Within HSE06, a complex of zirconium-site yttrium and an oxygen vacancy (Y$_\text{Zr}$–V$_\text{O}$) in monoclinic ZrO$_{2}$ (P2$_{1}$/c, No. 14) (charge 0, spin 1/2, on the O site with 3 Zr at a mean 2.09 Å, about C1 symmetry, nucleus: Y with 6 O at 2.16 to 2.29 Å, part of the defect, 4.08 Å from the atom with the most spin) (remark: hardly checked against measurements for such a metal; the isotropic part lacks core polarization) is found to have a principal ⁸⁹Y hyperfine value (smallest in size) of -33.2 MHz, a principal ⁸⁹Y hyperfine value (middle in size) of -34.2 MHz and a principal ⁸⁹Y hyperfine value (largest in size) of -45.5 MHz.
Within HSE06, Fe on Y's site in cubic Y2O3 (Ia-3) (charge 0, spin 5/2, on the Y site with 6 O at a mean 2.28 Å, about S6 symmetry, nucleus: Y with 6 O at 2.25 to 2.32 Å, 3.44 Å from the atom with the most spin, mean of 6 alike) (remark: hardly checked against measurements for such a metal; the isotropic part lacks core polarization) is found to have a principal ⁸⁹Y hyperfine value (smallest in size) of -0.43 MHz, a principal ⁸⁹Y hyperfine value (middle in size) of -0.51 MHz and a principal ⁸⁹Y hyperfine value (largest in size) of -0.83 MHz.
Hafnium-site yttrium (Y$_\text{Hf}$) in orthorhombic HfO$_{2}$ (Pca2$_{1}$, No. 29) (charge 0, spin 1/2, about C1 symmetry, nucleus: Y with 7 O at 2.15 to 2.43 Å, part of the defect, 4.67 Å from the atom with the most spin) was studied in HSE06 (remark: a lower, rearranged state exists; the defect's images may have set the spin's place; the electron may be partly the host's own; the isotropic part lacks core polarization), where its principal ⁸⁹Y hyperfine value (smallest in size) equals -0.98 MHz, its principal ⁸⁹Y hyperfine value (middle in size) equals -1.02 MHz and its principal ⁸⁹Y hyperfine value (largest in size) equals -5.95 MHz.
A complex of oxygen-site fluorine and hafnium-site yttrium (F$_\text{O}$–Y$_\text{Hf}$) in HfZrO$_{4}$ (Pc, No. 7) (polar orthorhombic phase, Hf and Zr in alternate (001) planes, charge -1, spin 1/2, on the O site with 1 Hf and 2 Zr at a mean 2.11 Å, about C1 symmetry, nucleus: Y with 7 O at 2.15 to 3.00 Å and 1 F at 2.32 Å, part of the defect, 3.9 Å from the atom with the most spin) was studied in HSE06 (remark: hardly checked against measurements for such a metal; this charge is never the stable one; the isotropic part lacks core polarization), where its principal ⁸⁹Y hyperfine value (smallest in size) equals 0.04 MHz, its principal ⁸⁹Y hyperfine value (middle in size) equals 0.09 MHz and its principal ⁸⁹Y hyperfine value (largest in size) equals -0.15 MHz.